DFT results

| compound | system | method | remark | change in potential energy ΔU at t = 1.2 fs [eV] | change in potential energy ΔU at t = 7.1 fs [eV] | change in potential energy ΔU at t = 13 fs [eV] | change in potential energy ΔU at t = 19 fs [eV] | change in potential energy ΔU at t = 25 fs [eV] | change in potential energy ΔU at t = 31.2 fs [eV] |
|---|---|---|---|---|---|---|---|---|---|
| Si(100)-(2×1):Cl (one Cl per dimer atom) after exchange of 6.8 Cl per nm² for F | one impact of a neutral 25 eV Ar atom, normal incidence, impact parameter 1.31 Å to Si (2.5 Å below the top) and 0.63 Å to another Si (3.8 Å below the top), slab at 0 K, depths below the host's highest atom, negative above it | r2SCAN molecular dynamics | one trajectory, not a mean | -0.01 | 0.07 | 0.48 | 1.23 | 1.33 | 1.06 |